DFT results

PBEsol run on MgTaNi2 (P4/mmm) finished: C13 = 72.84 GPa, C33 = 170.9 GPa, C44 = 51.92 GPa, Drude ħω_p (rms average over x, y and z) = 4.509 eV, in-plane Drude plasma frequency = 4.625 eV, c-axis Drude plasma frequency = 4.266 eV
PBEsol run on magnesium gold aluminum telluride (Mg2AuAlTe4) (No. 121) finished: C13 = 38.21 GPa, C33 = 57.50 GPa, C44 = 17.84 GPa, VRH Poisson's ratio = 0.355, longitudinal acoustic velocity (polycrystalline average) = 3.511 km s⁻¹, polycrystalline transverse sound velocity = 1.664 km s⁻¹
PBEsol run on ordered AlP0.25As0.75 (No. 156) finished: C13 = 38.48 GPa, C33 = 152.8 GPa, C44 = 32.05 GPa, VRH Poisson's ratio = 0.278, Vickers hardness (empirical model) = 5.961 GPa, longitudinal acoustic velocity (polycrystalline average) = 6.143 km s⁻¹
PBEsol run on CsInSe2 (I-4m2) finished: C13 = 19.20 GPa, C33 = 45.34 GPa, C44 = 17.94 GPa, VRH Poisson's ratio = 0.268, longitudinal acoustic velocity (polycrystalline average) = 3.116 km s⁻¹, polycrystalline transverse sound velocity = 1.755 km s⁻¹
PBEsol run on SrBe2P2 (P-3m1) finished: C13 = 37.99 GPa, C33 = 180.6 GPa, C44 = 44.28 GPa, VRH Poisson's ratio = 0.224, longitudinal acoustic velocity (polycrystalline average) = 6.811 km s⁻¹, polycrystalline transverse sound velocity = 4.062 km s⁻¹
SOGGA11 run on Mg-Ta-In compound Mg2TaIn (No. 123) finished: C13 = 36.79 GPa, C33 = 124.4 GPa, C44 = 46.75 GPa, VRH Poisson's ratio = 0.234, longitudinal acoustic velocity (polycrystalline average) = 4.368 km s⁻¹, polycrystalline transverse sound velocity = 2.574 km s⁻¹
PBEsol run on indium gallium phosphide (In5GaP6) (No. 157) finished: C13 = 37.09 GPa, C33 = 138.1 GPa, C44 = 28.41 GPa, VRH Poisson's ratio = 0.287, Vickers hardness (empirical model) = 5.177 GPa, longitudinal acoustic velocity (polycrystalline average) = 4.942 km s⁻¹
PBEsol run on MgGeN2 (No. 166) finished: C13 = 55.05 GPa, C33 = 435.6 GPa, C44 = 131.8 GPa, VRH Poisson's ratio = 0.195, longitudinal acoustic velocity (polycrystalline average) = 8.588 km s⁻¹, polycrystalline transverse sound velocity = 5.289 km s⁻¹
WC run on ordered Cs0.5Rb1.5Te (No. 115) finished: C13 = 8.10 GPa, C33 = 20.02 GPa, C44 = 4.66 GPa, VRH Poisson's ratio = 0.313, longitudinal acoustic velocity (polycrystalline average) = 2.353 km s⁻¹, polycrystalline transverse sound velocity = 1.229 km s⁻¹
PBEsol run on ordered AgI0.25Cl0.25Br0.5 (No. 82) finished: C13 = 34.63 GPa, C33 = 38.24 GPa, C44 = 6.52 GPa, VRH Poisson's ratio = 0.445, longitudinal acoustic velocity (polycrystalline average) = 2.786 km s⁻¹, polycrystalline transverse sound velocity = 0.881 km s⁻¹
PBEsol run on ZrRuAg2 (I4/mmm) finished: C13 = 113.8 GPa, C33 = 220.5 GPa, C44 = 81.94 GPa, Drude ħω_p (rms average over x, y and z) = 3.288 eV, in-plane Drude plasma frequency = 2.944 eV, c-axis Drude plasma frequency = 3.887 eV
PBEsol run on SrAsH (No. 160) finished: C13 = 22.98 GPa, C33 = 56.83 GPa, C44 = 29.98 GPa, VRH Poisson's ratio = 0.252, longitudinal acoustic velocity (polycrystalline average) = 3.959 km s⁻¹, polycrystalline transverse sound velocity = 2.280 km s⁻¹
r2SCAN+rVV10 run on Sn2TiS3Se3 (No. 156) finished: C13 = 11.37 GPa, C33 = 31.08 GPa, C44 = 8.89 GPa, VRH Poisson's ratio = 0.243
HSE06 run on Zr-Rh-Ni compound ZrRh2Ni (No. 123) finished: C13 = 163.3 GPa, C33 = 337.7 GPa, C44 = 121.2 GPa, VRH Poisson's ratio = 0.290, longitudinal acoustic velocity (polycrystalline average) = 5.901 km s⁻¹, polycrystalline transverse sound velocity = 3.209 km s⁻¹
optPBE-vdW run on KHSe (R3m) finished: C13 = 9.19 GPa, C33 = 16.92 GPa, C44 = 10.51 GPa, VRH Poisson's ratio = 0.313, longitudinal acoustic velocity (polycrystalline average) = 2.937 km s⁻¹, polycrystalline transverse sound velocity = 1.532 km s⁻¹
LDA run on CdScAsSe (R3m) finished: C13 = 51.14 GPa, C33 = 77.00 GPa, C44 = 6.96 GPa, VRH Poisson's ratio = 0.428, longitudinal acoustic velocity (polycrystalline average) = 3.903 km s⁻¹, polycrystalline transverse sound velocity = 1.388 km s⁻¹